Calculated properties

With HSE06 (partly with r2SCAN force constants) + T-matrix and Boltzmann transport, we obtain for O_C in 4H-silicon carbide (4H polytype, C(h) site, q = +2, no phonon-carrier scattering, defect concentration 1×10²⁰ cm⁻³, directionally averaged) (remark: the same calculation in r2SCAN missed its lab check on dopants that give free carriers; the defect's scattering is probably a little low) a κ_lat at room temperature with boundary scattering (L = 20 nm) of 27.7 W/(m K), a κ_lat at room temperature with boundary scattering (L = 100 nm) of 64.2 W/(m K) and a κ_lat at room temperature with boundary scattering (L = 1000 nm) of 126 W/(m K).